DFT results

The reaction Hf(NMe2)4 → C8H23HfN4* + H* (by C-H scission; Hf(NMe2)4 = tetrakis(dimethylamido)hafnium) at a full inhibitor layer of (dimethylamino)trimethylsilane (bound by SiMe3(NMe2) → SiC5H14N* + H*; 2.7 per nm²) on adsorbate-free (111) surface of CoSi2 whose outermost trilayer is Si-Co-Si (supercell area 1.10 nm², p_gas = 10 Pa) was studied in transition-state theory on r²SCAN+rVV10 (remark: not checked against measurements; from a constrained structure, not a true saddle; the final products' energy is unknown; with estimated vibrations), where its log10 of the net rate per site in s⁻¹, ignoring competing reactions (150 °C) equals -46.8, its log10 of the net rate per site in s⁻¹, ignoring competing reactions (250 °C) equals -39.6 and its log10 of the net rate per site in s⁻¹, ignoring competing reactions (350 °C) equals -34.6.